formula; symmetry; case; theory; remark; result
orthorhombic ordered W₀.₅Mo₀.₅O₂; Cmmm, orthorhombic; (010) surface plane, 7.0 Å thick film; GGA-PBEsol; -; "mean distance to the nearest neighbour 1.930 Å; distance between the film's outermost nuclei 6.803 Å; shortest distance between two atoms 1.854 Å"
Ti2CS; P63/mmc; (11-20) surface, 6.3 Å film; GGA-PBEsol; -; "mean distance to the nearest neighbour 2.140 Å; distance between the film's outermost nuclei 5.428 Å; shortest distance between two atoms 2.042 Å"
hexagonal Ta₂VN₃; P6̄, hexagonal; -; r2SCAN+rVV10; doubtful: it includes the strain energy of another functional's geometry; formation energy -1.3 eV per atom
CdSn2Te3; P-3m1; neutral Te-on-Cd antisite, 24-atom cell; r²SCAN; doubtful; density of states within about 0.4 eV of the Fermi level 0.311 states/eV per atom
hexagonal TaW₂N₃; P6̄m2, hexagonal; -; LAK; -; density of states within about 0.4 eV of the Fermi level 0.450 states/eV per atom
trigonal ordered TaMoS₀.₅Se₃.₅; P3m1, trigonal; neutral tantalum vacancy (VTa) (next to 3 S and 3 Se), 36-atom supercell; GGA-PBEsol; -; density of states within about 0.4 eV of the Fermi level 0.281 states/eV per atom
tetragonal YNi₂Ge₂; I4/mmm, tetragonal; -; MACE-MPA-0 (machine-learned potential); -; volume 16 Å³ per atom
orthorhombic FeCoN; Pmn2₁, orthorhombic; -; PET-OMat-S (machine-learned potential); -; volume 9 Å³ per atom